| Crystal | Space group | System | Theory | Remark | Result |
|---|---|---|---|---|---|
| NiFe7N2 | P4/mmm | - | GGA-PBE | - | density 7.354 g/cm³; mean distance to the nearest neighbour 2.043 Å; lattice constant a 3.775 Å; lattice constant c 7.570 Å; mean distance from the Ni site to its 12 nearest neighbours 2.660 Å |
| TiSnSe₄ | - | 2D sheet, +1.5% biaxial strain in its plane | PET-OMat-S (machine-learned potential) | without LO-TO splitting | highest zone-center phonon frequency 259 cm⁻¹ |